Crystal  Space group  System  Method  Shortest N-Cu distance [Å]
Cu  Fm-3m  F-N pair (F on Cu's site and interstitial N), 108-site supercell, 3.21 Å apart, sharing no host neighbours, N beside 6 Cu  r2SCAN meta-GGA  1.89